DFT results

4H-SiC [P63mc], Be on Si's site next to Ge on Si's site, 4H polytype, charge -1, spin 1/2, on the hexagonal site of Si and the hexagonal site of Si, about C1 symmetry, nucleus: C with 3 Si at 1.85 to 1.86 Å, with the most spin | DD-PBE0 on HSE06 geometries | ¹³C Fermi contact term a 63.9 MHz | axial component b of the carbon-13 hyperfine tensor (A∥ = a + 2b) 47.5 MHz | Voronoi atomic spin population ρ 0.507 electrons